Simulation summary

compound, space group, functional, remark, ΔE_mix vs. P3m1 PdNiAuIn2 and P3m1 PdNiAgIn2 [meV atom⁻¹]
In6AuAg2Ni3Pd3, R3, LDA, doubtful: it includes the strain energy of another functional's geometry, 0.432
In6Au2AgNi3Pd3, R3, LDA, doubtful: it includes the strain energy of another functional's geometry, 0.390